{"compound": "ordered Hf0.25Ti0.75O2", "space_group": "Cm", "method": "GFN1-xTB (tight binding)", "remark": "doubtful", "electron effective mass m* [m₀]": 2.95}
{"compound": "HfZr2TiO8", "space_group": "Cm", "system": "at 8 gigapascals", "method": "DFT (PBE)", "electron effective mass m* [m₀]": 0.91}